Compound & System & Method & Remark & Result \\
\hline
clean cubic TaN(100) in a distorted geometry & surface N atom (bonded to 4 Ta, and to Al of the adsorbate; 0.3 Å above the adsorbate-free surface's top heavy atom) beside intact adsorbed AlMe2(OiPr), coverage 0.65 × 10¹⁴ cm⁻² & PBEsol ΔSCF on r²SCAN+rVV10 geometries & its lab check passed, but had no case like this; the thin slab distorts; the surface is metastable, as it has a lower form; the slab is probably too thin, so it may be 0.4 eV off & binding energy of the N 1s photoemission line (zero at the Fermi level, calibrated using one measured line) 397.93 eV; N 1s core-level shift with respect to the substrate line -0.71 eV \\
a-HfO₂ with 6.7 OH per nm², modified by swapping OH for Cl at 1.7 per nm² & recoil ejection of HfCl from the surface, outward normal recoil on the HfCl moiety as a whole, bridging ligands shared with neighbours included, surface coordination 6 Hf-O/1 Cl-Hf, Hf 3.57 Å down from the highest atom, 1.19 nm² surface cell, 0 K & r²SCAN & a learned potential made the glass & mean Bader charge on the bonded O neighbors before the kick -1.31 e \\
reaction Ti(N(CH3)2)2(NH)Cl2* + H* → Ti(N(CH3)2)2(NH)Cl* + HCl* on N/Ti-terminated TiN(100) & - & harmonic transition-state theory on rev-vdW-DF2 & this method missed its lab check on barriers; the path's real top is probably higher; only an estimate, as no saddle converged; a reactant or product has no intact minimum & log10 k_fwd (s⁻¹ per site, unit coverages) at 200 °C -8.5; log10 k_fwd (s⁻¹ per site, unit coverages) at 300 °C -4.6; log10 k_fwd (s⁻¹ per site, unit coverages) at 400 °C -1.8 \\
low quartz (SiO₂) & Sn-on-Si substitution neighboring a F-on-O substitution, total spin moment of 0 μB in the +1 charge state and 1 μB in the 0 charge state, with a metastable structure in the +1 charge state & DD-r²SCAN & it has rearranged away from the named sites & donor level (0/+) above Ev 5.42 eV; donor level (0/+) below Ec 5.16 eV \\
GaN & N self-interstitial neighboring a Sc-on-Ga substitution, total magnetization (μB): 1 for q = 0, 0 for q = -1 & DD-r²SCAN & such values missed their lab check & vertical emission energy for radiative electron capture at charge state 0 0.12 eV; vertical photoionization energy for electron emission from charge state -1 2.05 eV; photon energy of vertical emission on hole capture at charge -1, if radiative 1.64 eV; vertical excitation energy from the VBM to the defect level, initial charge state 0 3.57 eV \\
the reaction Ni(dmap)2* → Ni(CH3N(CH3)CH2C(CH3)O)(dmap)* + H* on Ni/Si-terminated NiSi(111) & dmap: 1-dimethylamino-2-propoxide & r²SCAN+rVV10//rev-vdW-DF2 & the same calculation in rev-vdW-DF2 missed its lab check & ETS − EIS, with the adsorbed reactant as initial state 1.96 eV; transition-state level on the energy profile, with the gas-phase reactant as zero -3.11 eV \\
0°-aligned MgCl₂-on-PtSe₂ heterobilayer with AbC-BcA stacking order & stacking sequence read from the bottom up, capital letters denote anions, lattice-matched by strain & rev-vdW-DF2 & not checked against measurements & ΔV (top vacuum − bottom vacuum) 153.5 mV; interlayer shear frequency ωS in the rigid-layer model 16.9 cm⁻¹; layer-breathing mode (LBM) frequency for rigid layers 34.3 cm⁻¹ \\
GaAs & Rh-on-Ga substitution, total magnetization (μB): 2 for q = 0, 3 for q = -1 & HISS & the spin is unsure; such values missed their lab check & reorganization energy in charge state 0, from the optimized geometry of charge state -1 0.17 eV; dimensionless Huang–Rhys coupling constant S for the defect relaxing in charge state 0 from its charge -1 geometry 11; ħω_eff, charge state q = 0, along the 0/-1 configuration coordinate 15 meV; reorganization energy in charge state -1, from the optimized geometry of charge state 0 0.18 eV; dimensionless Huang–Rhys coupling constant S for the defect relaxing in charge state -1 from its charge 0 geometry 11; ħω_eff, charge state q = -1, along the 0/-1 configuration coordinate 15 meV \\
2H-MoSe₂:Fe (P63/mmc, [Fe] = 6.7×10²⁰ cm⁻³, 4.17% of Mo sites) & bulk layered material, dopants in the neutral charge state, periodically repeated, pristine-host r2SCAN+rVV10 cell, C2v (mm2) point symmetry at the dopant site, without SOC & LAK on r²SCAN+rVV10 geometries & not checked against measurements; another form is close in energy, and other methods may prefer it; one dopant per cell can't show mixed charge states & host-band free-carrier count per dopant 0.00 \\
amorphous Ga₂O₃ & Ga atom (bonded to 4 O; 3.29 Å from the defect) at an O vacancy (charge 0; the missing O was bonded to 3 Ga; nearest metals Ga at 1.4 Å, Ga at 1.7 Å, Ga at 2.3 Å, Ga at 3.3 Å and Ga at 3.4 Å) & LAK on r²SCAN geometries & such values missed their lab check; a learned potential made the glass; includes a lasting rearrangement of the glass & ⁷¹Ga quadrupole coupling C_Q (eQV_zz/h) -15.7 MHz \\
Sb2Te3 & recoiling Sb atom, tetradymite structure, bonded to 6 Te, 140-atom cell at 0 K, at r2SCAN+rVV10's lattice, kicked about 3° off [10-10], 42° from pointing at a bonded neighbour, on a line that passes 2.1 Å from the Te atom 2.4 Å ahead, one trajectory after a recoil of 9.95 eV & r²SCAN molecular dynamics & an atom ends near the limit at which its site counts as vacant & number of surviving Sb vacancies 1; number of surviving Te vacancies 0.00 \\
aqueous-phase scission of the scandium–oxygen bond in ScF₂(H₂O)-OSc(OH)₂(H₂O) (a molecular model for Sc₂O₃) by the HF₂⁻ ion & plus 3 explicit H2O, etchant conc. 1 M, route beginning with attachment of the incoming group to the metal & ωB97M-V/SMD//B3LYP-D4 & this method missed its lab check; includes the metal's uptake of water; the metal may hold too few waters; forms with a further bridge, which can be much lower, were left out & Gibbs free energy of the reactant complex relative to the separated reactants at 25 °C -96.2 kJ/mol; free energy of the Sc–F bond-forming transition state TS1 relative to the isolated reactants at 25 °C -66.7 kJ/mol; G_rel of the 1st intermediate (intact bond, new metal-bound group other than H2O, T = 25 °C, referenced to separated reactants) -130.8 kJ/mol; Gibbs free energy change ΔG on going from the separated reactants to the second TS (Sc–F bond formation) at 25 °C -99.4 kJ/mol; Gibbs free energy of the second intermediate (bond intact, new non-water ligand on the metal) relative to the separated reactants at 25 °C -148.3 kJ/mol; Gibbs free energy of TS3 (2 H transfers) relative to the separated reactants at 25 °C -109.6 kJ/mol \\
antipolar orthorhombic (Pbca) Hf0.5Zr0.5O2 & clamped to the polar phase's (101) plane at +2% biaxial strain, in its own lowest orientation, one quasi-random Hf16Zr16O64 cell & r²SCAN & not checked against measurements & ΔE relative to the polar Pca2_1 film -2.8 meV per formula unit \\
InP & Rh-on-In substitution, charge +2, atom: P with 1 Rh at 2.27 Å and 3 In at 2.65 Å, 2.3 Å from the defect & PBEsol ΔSCF on r²SCAN geometries & such values missed their lab check, which had only other elements; one k-point can split like atoms by about 0.3 eV; less sure, as charge may have moved towards the hole & P 2p core-electron binding energy shift (ΔCEBE) relative to the pristine lattice 0.80 eV \\
As_Ga close to the Al₂O₃–In₀.₅Ga₀.₅As(001) interface, In₀.₅Ga₀.₅As As-terminated & d = 5.4 Å from interface 2 into In₀.₅Ga₀.₅As, bottom As-terminated (001) face of In₀.₅Ga₀.₅As facing Al₂O₃, 4-fold As coordination & r²SCAN & one site in one model; one charge is only metastable; the same calculation in HSE06 missed its lab check & E(+2/+1) − EV, with EV of In₀.₅Ga₀.₅As -0.19 eV; E(0/-1) − EV, with EV of In₀.₅Ga₀.₅As 0.90 eV \\
the aqueous cleavage of the Si-O bond of Si(OH)3-OSi(CH3)3 (a cluster model of a silylated oxide or low-k film) by water (helped by H3PO4) & 3 further explicit waters, etchant at 1 mol/L, an alternative to the lowest path found, associative path & ωB97M-V/SMD//B3LYP-D4 & this method missed its lab check; a structure keeps a stray imaginary mode; the vibrations don't confirm a saddle & largest free energy barrier at 25 °C measured from the reactants or any preceding minimum 85.0 kJ/mol \\